compound, symmetry, method, result, experimental value
ordered Na₀.₇₅Li₀.₂₅CO₂, P1, hybrid DFT (HSE06), theoretical Eg^dir 5.09 eV, -
LaAlS3, C2/c, hybrid DFT (HSE06), theoretical Eg^dir 3.57 eV; theoretical electronic band gap Eg with SOC included 3.50 eV, -
Fe2O3, C2/m, r2SCAN+U+rVV10, theoretical Eg^dir 2.31 eV, "Fe2O3 (corundum, R-3c): smallest direct gap 2.58 eV (photoelectrochemical spectral response)"
GaHg₂LiSe₄, Pna2₁, DFT (r2SCAN), theoretical Eg^dir 0.95 eV; theoretical electronic band gap Eg with SOC included 0.86 eV, -